Computed values

[PBEsol] LaTa3O9 (Pnma, orthorhombic), neutral tantalum antisite on the lanthanum site, 52-atom simulation cell, with respect to the elemental phases: defect formation enthalpy ΔH_f = 6.32 eV
[rev-vdW-DF2] scheelite-type CaSeO4, neutral missing oxygen atom, 24-atom simulation cell, with respect to the elemental phases (remark: doubtful: it includes the strain energy of another functional's geometry): defect formation enthalpy ΔH_f = 1.12 eV
[optB86b-vdW] ordered Si0.5Sn0.5 (Fmmm, orthorhombic), neutral interstitial lithium atom, supercell of 48 atoms, under silicon-rich conditions (remark: doubtful: it includes the strain energy of another functional's geometry): defect formation enthalpy ΔH_f = -0.37 eV
[r²SCAN+rVV10] Ca2Ir4NiP3 (P-4m2, tetragonal), neutral interstitial oxygen atom, 30-atom simulation cell, with respect to the elemental phases: defect formation enthalpy ΔH_f = -0.90 eV
[SevenNet-l3i5 (machine-learned potential)] Ni2ZnAl2 (P-3m1, trigonal), neutral missing nickel atom, 30-atom simulation cell, with respect to the elemental phases: defect formation enthalpy ΔH_f = 1.26 eV
[PET-OMat-S+D3(BJ) (machine-learned potential)] ordered In0.875Ga0.125Se0.75S0.25 (P1, triclinic), neutral missing indium atom (site 4 of 7), 32-atom simulation cell, with respect to the elemental phases: defect formation enthalpy ΔH_f = 2.11 eV
[MACE-MPA-0 (machine-learned potential)] Ta3Nb2W5 (P2/m), neutral W-on-Ta antisite (next to 1 Nb, 3 Ta and 4 W), 40-atom cell, from the pure elements: defect formation enthalpy ΔH_f = -0.08 eV
[SCAN+rVV10] ordered Sn0.3125Ge0.3125Si0.375 (P1, triclinic), neutral missing tin atom (site 3 of 5), 32-atom simulation cell, with respect to the elemental phases (remark: doubtful: it includes the strain energy of another functional's geometry): defect formation enthalpy ΔH_f = 1.77 eV
[PBEsol] V3Cu (Pm-3n, cubic), neutral vanadium antisite on the copper site, supercell of 32 atoms, under vanadium-rich conditions: defect formation enthalpy ΔH_f = -0.36 eV
[PET-OMat-S (machine-learned potential)] TiCoAgAl (P4mm, tetragonal), neutral missing cobalt atom, 32-atom simulation cell, with respect to the elemental phases: defect formation enthalpy ΔH_f = 1.49 eV
[vdW-DF3-opt1] Nb2MoRu (P4/mmm, tetragonal), neutral molybdenum antisite on the ruthenium site, 32-atom simulation cell, with respect to the elemental phases (remark: doubtful: it includes the strain energy of another functional's geometry): defect formation enthalpy ΔH_f = 0.16 eV
[HSE06] Sc2IrCo (Fm-3m, cubic), neutral cobalt antisite on the iridium site, 32-atom simulation cell, with respect to the elemental phases (remark: doubtful: it includes the strain energy of another functional's geometry): defect formation enthalpy ΔH_f = 1.81 eV
[r2SCAN] HgZn2SSe2 (I-4m2, tetragonal), neutral sulfur self-interstitial, 30-atom simulation cell, with respect to the elemental phases: defect formation enthalpy ΔH_f = 1.23 eV
[MS-PBEl] HfTiN2 (P63/mmc), neutral N interstitial, 32-atom cell, from the pure elements (remark: doubtful: it includes the strain energy of another functional's geometry): defect formation enthalpy ΔH_f = 4.06 eV
[SCAN+rVV10] SrPbTeO6 (P312), neutral O interstitial, 27-atom cell, from the pure elements (remark: doubtful: it includes the strain energy of another functional's geometry): defect formation enthalpy ΔH_f = 1.26 eV
[PBEsol] Ir5In3 (Cmmm, orthorhombic), neutral missing indium atom (next to 4 In and 8 Ir), supercell of 32 atoms, under indium-rich conditions: defect formation enthalpy ΔH_f = 2.19 eV
[r2SCAN] MnCu2Ga (P4/mmm, tetragonal), neutral manganese antisite on the copper site, 32-atom simulation cell, with respect to the elemental phases: defect formation enthalpy ΔH_f = 0.13 eV
[HSE06] Nb14WRh (Cmmm, orthorhombic), neutral tungsten antisite on the niobium site (site 4 of 6), 32-atom simulation cell, with respect to the elemental phases (remark: doubtful: it includes the strain energy of another functional's geometry): defect formation enthalpy ΔH_f = 0.31 eV
[LDA] Sc3Ni4Ge2Si2 (Immm), neutral Ge-on-Si antisite, 33-atom cell, from the pure elements (remark: doubtful: it includes the strain energy of another functional's geometry): defect formation enthalpy ΔH_f = 0.49 eV
[r²SCAN+rVV10] MnRhAsO (P4/nmm, tetragonal), neutral interstitial nitrogen atom, 32-atom simulation cell, with respect to the elemental phases (remark: doubtful: it includes the strain energy of another functional's geometry): defect formation enthalpy ΔH_f = 2.57 eV
[PBEsol] Pd2F5 (P-1, triclinic), neutral missing palladium atom (site 2 of 2), supercell of 28 atoms, under fluorine-rich conditions: defect formation enthalpy ΔH_f = -3.28 eV
[r²SCAN-L] Ca3LaAl8 (R3m), neutral Al vacancy (site 2 of 4), 48-atom cell, from the pure elements (remark: doubtful: it includes the strain energy of another functional's geometry): defect formation enthalpy ΔH_f = 1.40 eV
[LDA] FrRb2Br3 (P-3m1, trigonal), neutral missing francium atom, 24-atom simulation cell, with respect to the elemental phases: defect formation enthalpy ΔH_f = 4.90 eV
[PBEsol] NiAg3In6 (P3m1), neutral In vacancy (next to 5 Ag and 6 In), 30-atom cell, from the pure elements (remark: doubtful): defect formation enthalpy ΔH_f = 0.54 eV
[r2SCAN] ScPtZn (Cmcm), neutral Zn vacancy, 36-atom cell, from the pure elements: defect formation enthalpy ΔH_f = 1.46 eV
[r²SCAN+D3(BJ)] Bi4V2O11 (P-1, triclinic), neutral missing oxygen atom (site 5 of 6), 34-atom simulation cell, with respect to the elemental phases (remark: doubtful: it includes the strain energy of another functional's geometry): defect formation enthalpy ΔH_f = 3.77 eV
[r²SCAN-L] ordered Ba0.5Ca0.5GaSi (P6_3/mmc, hexagonal), neutral gallium antisite on the silicon site, 36-atom simulation cell, with respect to the elemental phases (remark: doubtful: it includes the strain energy of another functional's geometry): defect formation enthalpy ΔH_f = -0.23 eV
[SCAN+rVV10] Ga2AlP3 (P-4m2, tetragonal), neutral missing gallium atom (site 2 of 3), 48-atom simulation cell, with respect to the elemental phases (remark: doubtful: it includes the strain energy of another functional's geometry): defect formation enthalpy ΔH_f = 4.76 eV
[PET-OMat-S (machine-learned potential)] Sb2Te5, neutral Te vacancy (3-fold site) in a sheet, 35-atom cell, Sb-rich: defect formation enthalpy ΔH_f = 0.72 eV
[PBEsol] CaLa2Si2 (P4/mbm), neutral La vacancy, 30-atom cell, from the pure elements: defect formation enthalpy ΔH_f = 3.38 eV
[optB86b-vdW] Ti7CN6 (C2/m, monoclinic), neutral missing titanium atom (site 3 of 4), 42-atom simulation cell, with respect to the elemental phases (remark: doubtful: it includes the strain energy of another functional's geometry): defect formation enthalpy ΔH_f = 3.48 eV
[PBEsol] MgAgCl3 (R-3, rhombohedral), neutral missing silver atom, 40-atom simulation cell, with respect to the elemental phases: defect formation enthalpy ΔH_f = 0.64 eV